Simulation summary

A neutral Mn-on-Ir antisite in Mn2IrAl (F-43m) (32-atom cell) was studied in r²SCAN, where its density of states within about 0.4 eV of the Fermi level equals 0.389 states/eV per atom, its spin polarisation near the Fermi level equals -5.04 %, its net spin moment of the cell equals 65.14 μB and its largest spin moment on one atom equals 3.983 μB.
Within vdW-DF-cx, Ca$_5$Ir$_3$S$_4$O$_8$ (Amm2, orthorhombic) (remark: doubtful: it includes the strain energy of another functional's geometry) is found to have an energy of mixing from Ca5Ir3O12 and Ca5Ir3S12 in the P-62m structure of 161.9 meV/atom.
The (010) surface of Ba2ZnAl2 (Immm) (10.3 Å film) was studied in HISS+SOC, where its work function equals 3.4 eV.
Co$_3$GaAl$_2$In (C2/m, monoclinic) was studied in r²SCAN, where its density of states within about 0.4 eV of the Fermi level equals 0.423 states/eV per atom, its spin polarisation near the Fermi level equals 16.67 % and its largest spin moment on one atom equals 0.510 μB.
Within HSE, substitutional Fe on the Mn site (FeMn) in kutnohorite CaMnC$_2$O$_6$ (substitution level 1/4) (remark: doubtful: it includes the strain energy of another functional's geometry) is found to have a substitution energy of 0.9 eV.
A (100) film of Na$_2$Tl$_3$Br$_5$ (~13 Å thick, indexed on the ordered crystal's axes) was studied in r²SCAN, where its theoretical band gap equals 3.1 eV.
A sheet of PbZnSeTe (P3m1, trigonal) (thickness of 2 layers) was studied in rVV10 (remark: doubtful), where its electron affinity equals 5.1 eV.
Within GGA-PBEsol, Sn substituting for Al (next to 2 Co and 6 Fe) in FeCoAl2 (Pmma) (1 in 16) is found to have a density of states within about 0.4 eV of the Fermi level of 0.751 states/eV per atom, a spin polarisation near the Fermi level of -29.11 %, a net spin moment of the cell of 2.826 μB and a largest spin moment on one atom of 0.633 μB.
Within GGA-PBEsol, substitutional Si on the Ga site (SiGa) (site 1 of 3) in In$_3$Ga$_3$Al$_2$P$_8$ (Pm, monoclinic) (substitution level 1/6) is found to have a theoretical widest gap near the Fermi level of 0.568 eV and a theoretical gap between filled and empty levels of 0.000 eV.
Cu substituting for Sn in CaSnO3 (R-3) (1 in 6) was studied in PBEsol+U, where its net spin moment of the cell equals 1 μB and its largest spin moment on one atom equals 0.537 μB.
Within PBE0@PBE, the (100) facet of hafnium oxide (P4$_2$/nmc, tetragonal) (8.9 Å thick film) (remark: doubtful: the cell's symmetry or starting geometry may have kept it from a lower structure) is found to have an ionization potential of 6.6 eV.
Within r²SCAN, Pb$_3$SnSe$_4$ (P4/mmm, tetragonal) (remark: doubtful: the gap is so narrow that the bands may be crossed or inverted) is found to have a theoretical smallest direct gap of 0.103 eV.
Ru$_2$NiAl$_2$ (I4mm, tetragonal) was studied in WC, where its theoretical band gap equals 0.0 eV.
A neutral missing Co atom (VCo) in Rb$_3$CoH$_6$ (Fm$\bar{3}$m, cubic) (40-atom supercell) was studied in HSE, where its theoretical widest gap near the Fermi level equals 3.884 eV and its theoretical gap between filled and empty levels equals 0.000 eV.
Within HSE, Ba3NiRu2Ir3As6 (F222) (remark: doubtful: it includes the strain energy of another functional's geometry) is found to have a formation energy of -0.8 eV per atom.
Within r²SCAN, a neutral missing Sb atom (VSb) in NiSbO$_2$ (C222$_1$, orthorhombic) (32-atom supercell) is found to have a mean outward shift of the defect site's first shell of neighbours of 0.062 Å and a largest shift of a host atom of 2.536 Å.
TaWMo$_2$P$_4$ (P3m1, trigonal) was studied in PET-OMat-S (machine-learned potential), where its lowest optical phonon at the zone centre (negative if imaginary) equals 103.7 cm⁻¹.
Ba$_6$PdAg$_5$ (C2/m, monoclinic) was studied in r²SCAN, where its lattice constant a equals 5.702 Å, its lattice constant b equals 17.06 Å and its lattice constant c equals 8.139 Å.
Sn5Te7 (P-3m1) was studied in HSE12s, where its density of states within about 0.4 eV of the Fermi level equals 0.439 states/eV per atom.
The (110) facet of VCrFe$_2$ (F$\bar{4}$3m, cubic) (4.0 Å thick film) was studied in MACE-MPA-0 (machine-learned potential), where its surface energy equals 2.5 J/m².
Ta5Mn (Cmmm) was studied in GGA-PBEsol, where its volume equals 16 Å³ per atom.
The (001) facet of La$_2$WN$_4$ (Fddd, orthorhombic) (13.1 Å thick film) was studied in BEEF-vdW, where its electron affinity equals 3.9 eV.
Within GGA-PBEsol, Pt$_2$Ni$_2$Cu$_5$Al (C2, monoclinic) is found to have a lowest optical phonon at the zone centre (negative if imaginary) of 76.49 cm⁻¹.
Within r²SCAN, a neutral missing Cl atom (VCl) in Ba$_3$In$_2$O$_5$Cl$_2$ (I4/mmm, tetragonal) (24-atom supercell) is found to have a theoretical widest gap near the Fermi level of 1.166 eV and a theoretical gap between filled and empty levels of 0.000 eV.
Zr$_5$Se$_7$O (R3m, rhombohedral) was studied in BLYP (remark: doubtful: it includes the strain energy of another functional's geometry), where its formation energy equals -1.6 eV per atom.
Within HSE, substitutional Cd on the Zn site (CdZn) (site 1 of 3) in RhPd$_4$Zn$_5$ (P4/mmm, tetragonal) (substitution level 1/20) is found to have a density of states within about 0.4 eV of the Fermi level of 0.206 states/eV per atom.
A neutral missing Ga atom (VGa) (site 2 of 2) in Ga$_2$AlSb$_3$ (P6$_3$mc, hexagonal) (36-atom cell, μ$_i$ = μ$_i$(pure element)) was studied in PET-OMat-S (machine-learned potential), where its formation energy equals 2.1 eV.
A neutral missing Nb atom (VNb) in Ti$_2$NbSi$_2$ (P4/mbm, tetragonal) (30-atom supercell) was studied in HISS, where its density of states within about 0.4 eV of the Fermi level equals 0.415 states/eV per atom.
Within r²SCAN, substitutional Ta on the Nb site (TaNb) (next to 8 Nb) in Nb$_9$Mo$_7$ (Pm$\bar{3}$m, cubic) (substitution level 1/18) is found to have a lattice constant a of 6.455 Å, a mean distance from the doped site to its 8 nearest neighbours of 2.820 Å and a change in volume per atom of 0.010 %.
Within HSE, La2ZnGa2 (C2/m) is found to have a density of states within about 0.4 eV of the Fermi level of 0.482 states/eV per atom.
A sheet of HfTa$_2$Te$_6$ (C2/m, monoclinic) (thickness of 2 layers) was studied in optPBE-vdW, where its work function equals 4.8 eV.
NaLi$_2$TeF (P4/mmm, tetragonal) was studied in PET-MAD-S 1.6 (machine-learned potential), where its volume equals 17 Å³ per atom.